Formula, Space group, System, Functional, Remark, Result
Nb8Ga, Fmmm, -, PBEsol+DMFT, -, largest lasting moment of a d shell in the paramagnet 0.143 μB; largest instantaneous moment of a d shell 1.745 μB; mass enhancement of the quasiparticles 1.116
Ba2SrRuSe6, I4/m, -, PBEsol+DMFT, -, largest lasting moment of a d shell in the paramagnet 0.526 μB; largest instantaneous moment of a d shell 1.422 μB; mass enhancement of the quasiparticles 1.462
VSiW, I4mm, -, PBEsol+DMFT, -, largest lasting moment of a d shell in the paramagnet 0.224 μB; largest instantaneous moment of a d shell 1.815 μB; mass enhancement of the quasiparticles 1.164
VNbMgO2F8, Cm, -, PBEsol+DMFT, -, largest lasting moment of a d shell in the paramagnet 0.047 μB; largest instantaneous moment of a d shell 1.370 μB
WC-type RuB, -, -2% biaxial strain parallel to (10-10), PBEsol+DMFT, -, largest lasting moment of a d shell in the paramagnet 0.072 μB; largest instantaneous moment of a d shell 1.503 μB; mass enhancement of the quasiparticles 1.122
Bi2Mn2Ca, P21/m, -, PBEsol+DMFT, not the ground state, largest lasting moment of a d shell in the paramagnet 3.511 μB; largest instantaneous moment of a d shell 3.659 μB
ScAl2CrN, P4/mmm, -, PBEsol+DMFT, -, largest lasting moment of a d shell in the paramagnet 1.403 μB; largest instantaneous moment of a d shell 2.429 μB; mass enhancement of the quasiparticles 1.879
BiRhYLi, F-43m, -, PBEsol+DMFT, -, largest lasting moment of a d shell in the paramagnet 0.031 μB; largest instantaneous moment of a d shell 1.124 μB
CoTeI, Pmmn, 2 GPa, PBEsol+DMFT, -, largest lasting moment of a d shell in the paramagnet 0.199 μB; largest instantaneous moment of a d shell 1.343 μB; mass enhancement of the quasiparticles 1.503
Mo5W3, P4/mmm, -, PBEsol+DMFT, -, largest lasting moment of a d shell in the paramagnet 0.052 μB; largest instantaneous moment of a d shell 1.732 μB; mass enhancement of the quasiparticles 1.062
CrCoPd2, P4/mmm, -, PBEsol+DMFT, -, largest lasting moment of a d shell in the paramagnet 4.239 μB; largest instantaneous moment of a d shell 4.341 μB
Ti2CuAl, P4/mmm, -, PBEsol+DMFT, -, largest lasting moment of a d shell in the paramagnet 0.401 μB; largest instantaneous moment of a d shell 1.693 μB; mass enhancement of the quasiparticles 1.420